GGA-PBEsol gives tetragonal intermetallic Zr2AgAl (space group I4/mmm, no. 139) an E_f of -0.27 eV atom⁻¹.
PET-MAD-S 1.6 (machine-learned potential) predicts that rhombohedral Cs3AuC4N4 (space group R3c, no. 161) has an E_f of -0.28 eV atom⁻¹.
rVV10 gives trigonal HfPt2S3Se3 (space group P3m1, no. 156) an E_f of -0.70 eV atom⁻¹.
SCAN predicts that AgCuAl2Te4 (space group I-42m) has an E_f of -0.36 eV atom⁻¹.